Computed values

Calculations on hexagonal Rh$_2$Al$_5$ (P6$_3$/mmc, #194) with PBEsol yield a DOS near E$_F$ (about ±0.4 eV) of 0.177 states/eV per atom.

With PBEsol, we obtain for a neutral C interstitial ($\mathrm{C_{i}}$) in cubic V$_{15}$Rh (Pm$\bar{3}$m, #221) (in the vanadium-rich limit, using a cell of 32 atoms) a formation enthalpy of -0.68 eV.

Calculations on Pd substituting for Ni ($\mathrm{Pd_{Ni}}$) in rhombohedral Sr$_2$PtNiO$_6$ (R$\bar{3}$, #148) (1 out of 4) with PBEsol yield a DOS near E$_F$ (about ±0.4 eV) of 0.633 states/eV per atom.

Calculations on tetragonal V$_5$RhPt$_4$ (P4/mmm, #123) with PBEsol+DMFT yield a largest local d moment surviving at long times in the paramagnet of 0.360 μ_B, a largest instantaneous d-electron local moment of 1.942 μ_B and a m*/m$_{band}$ of 1.369.

With rVV10, we obtain for a sheet of PbMnBr4 (P2/m) (1 layer) a net magnetization of 0.83 μ_B/atom.

Calculations on Sb substituting for S ($\mathrm{Sb_{S}}$) (next to 2 Cr) in orthorhombic LaCrS$_3$ (Pnma, #62) (1 out of 24) with HSE06 (remark: doubtful: the moment doesn't fit the electron count, so bands are partly filled on this k-mesh) yield a computed E$_{gap}$ (HOMO-LUMO) of 0.000 eV, a total spin magnetic moment of the cell of 24 μ_B and a largest local spin magnetic moment μ$_{spin}$ of 3.142 μ_B.

Calculations on the neutral P vacancy ($\mathrm{V_{P}}$) (site 3 of 3) in orthorhombic InAl$_3$P$_3$As (Pmm2, #25) (64-atom simulation cell) with PBEsol yield a total spin magnetic moment of the cell of 1 μ_B and a largest local spin magnetic moment μ$_{spin}$ of 0.056 μ_B.

With PBEsol, we obtain for tetragonal Sr$_4$Zn$_4$BiAs$_3$F$_4$ (I4mm, #107) a speed of sound (shear waves, polycrystal) of 2.114 km s⁻¹ and an elastic-constant Debye temperature T$_D$ of 260.6 K.

With HSE06, we obtain for a neutral C interstitial ($\mathrm{C_{i}}$) in cubic Ga$_3$Se$_4$ (P$\bar{4}$3m, #215) (in the selenium-rich limit, using a cell of 28 atoms) (remark: doubtful: it includes the strain energy of another functional's geometry) a formation enthalpy of 2.17 eV.

Calculations on tetragonal AuAl(101) (P4/nmm, #129) (8.8 Å thick film) with r2SCAN+SOC yield a DOS near E$_F$ (about ±0.2 eV) of 0.361 states/eV per atom.

With SevenNet-0 (machine-learned potential), we obtain for orthorhombic Hf$_2$Ti$_2$Mn$_3$Ir (Pmmm, #47) a speed of sound (shear waves, polycrystal) of 2.079 km s⁻¹ and an elastic-constant Debye temperature T$_D$ of 283.2 K.

With r2SCAN+D3(BJ), we obtain for the neutral Sn vacancy ($\mathrm{V_{Sn}}$) in orthorhombic Ca$_3$SnF$_2$ (Cmcm, #63) (24-atom supercell, referenced to the pure elements) a formation enthalpy of 4.16 eV.